DFT results

We ran MACE-MPA-0 (machine-learned potential) on orthorhombic CuIrNi2 in Pmmm and found that its min. optical phonon freq. at Γ (imag. as negative) is 109.2 1/cm. When InBP2 in R3m is calculated with PBE, the min. optical phonon freq. at Γ (imag. as negative) is 88.09 1/cm. When orthorhombic CGe2Si2Sn in Imm2 is calculated with LDA, the min. optical phonon freq. at Γ (imag. as negative) is 104.0 1/cm. We ran MACE-MPA-0 (machine-learned potential) on orthorhombic LaNiSiZn in Cmmm and found that its min. optical phonon freq. at Γ (imag. as negative) is 61.86 1/cm. We ran PBE on InAlBAs3 in P3m1 and found that its min. optical phonon freq. at Γ (imag. as negative) is 46.29 1/cm. We ran PET-OMat-S (machine-learned potential) on Ga3Al2As3Sb2 in R3m and found that its min. optical phonon freq. at Γ (imag. as negative) is 37.16 1/cm. We ran PET-OMAD-S (machine-learned potential) on tetragonal IrRuSi2 in P4/mmm and found that its min. optical phonon freq. at Γ (imag. as negative) is 95.73 1/cm. When tetragonal ordered Hf0.5Zr0.5N in P4/mmm is calculated with PET-OMAD-S (machine-learned potential), the min. optical phonon freq. at Γ (imag. as negative) is 171.7 1/cm. When rhombohedral ordered Ga0.2Al0.8Sb in R3m is calculated with PET-MAD-S 1.6+D3(BJ) (machine-learned potential), the min. optical phonon freq. at Γ (imag. as negative) is 33.55 1/cm. We ran MACE-MPA-0 (machine-learned potential) on tetragonal C2Cr2TiW in P4mm and found that its min. optical phonon freq. at Γ (imag. as negative) is 122.3 1/cm. When orthorhombic O4Sn3Zn in Amm2 is calculated with PBE+D3(BJ), the min. optical phonon freq. at Γ (imag. as negative) is 64.64 1/cm, the relative permittivity εr (electronic contribution, averaged over directions) is 6.874 and the zero-frequency electronic refractive index (directional average) is 2.622. We ran MACE-MPA-0+D3(BJ) (machine-learned potential) on monoclinic Bi4ClO4P in C2/m and found that its min. optical phonon freq. at Γ (imag. as negative) is -34.17 1/cm. We ran PBEsol on monoclinic GaInS3 in Cc and found that its min. optical phonon freq. at Γ (imag. as negative) is 50.69 1/cm. When rhombohedral FePd in R-3m is calculated with PBEsol, the min. optical phonon freq. at Γ (imag. as negative) is 120.7 1/cm. We ran PET-OMat-S (machine-learned potential) on orthorhombic CSeTa2 in Imm2 and found that its min. optical phonon freq. at Γ (imag. as negative) is 88.59 1/cm. We ran PET-OMAD-S (machine-learned potential) on TiNbSi2 in Cmmm and found that its min. optical phonon freq. at Γ (imag. as negative) is 17.84 1/cm. When monoclinic BiGe2SbTe5 in Cm is calculated with SevenNet-l3i5 (machine-learned potential), the min. optical phonon freq. at Γ (imag. as negative) is -68.43 1/cm. When tetragonal Cr2N2NbW in P4/nmm is calculated with MACE-MPA-0 (machine-learned potential), the min. optical phonon freq. at Γ (imag. as negative) is 40.53 1/cm. When monoclinic ordered Ga0.8Al0.2As in Cm is calculated with MACE-MPA-0 (machine-learned potential), the min. optical phonon freq. at Γ (imag. as negative) is 71.11 1/cm. When monoclinic AlO3Sc in C2/m is calculated with SevenNet-0 (machine-learned potential), the min. optical phonon freq. at Γ (imag. as negative) is 119.8 1/cm. When KLaTi2O6 in I-42m is calculated with PBE (remark: doubtful), the min. optical phonon freq. at Γ (imag. as negative) is -109.6 1/cm. We ran PET-OMat-S+D3(BJ) (machine-learned potential) on rhombohedral ordered AlAs0.5Sb0.5 in R3m and found that its min. optical phonon freq. at Γ (imag. as negative) is 52.00 1/cm. When trigonal AlGaInN3 in P3m1 is calculated with PBE, the min. optical phonon freq. at Γ (imag. as negative) is 88.07 1/cm. When rhombohedral ordered AlP0.6As0.4 in R3m is calculated with PET-OMAD-S+D3(BJ) (machine-learned potential), the min. optical phonon freq. at Γ (imag. as negative) is 50.85 1/cm.